First-principles data

crystal; space group; functional; result
Ba₃Bi₃CrO₃ (barium bismuth chromium oxide); P6₃/mmc; r2SCAN; "density 7.12 g/cm³; cohesive energy 4.39 eV/atom; states at Fermi level 0.25 per eV per atom"
intermetallic CeMgIrIn₃; Cmcm; r2SCAN; "largest atomic moment 1.00 μB; size of the spin polarisation at Fermi level 0.0 %"
SmMoO₃ (samarium molybdenum oxide); Pnma; r2SCAN; volume 13 Å³ per atom
RbBF4; F-43m; PBE; "density 1.31 g/cm³; energy above competing phases 61 meV/atom; cohesive energy 4.91 eV/atom"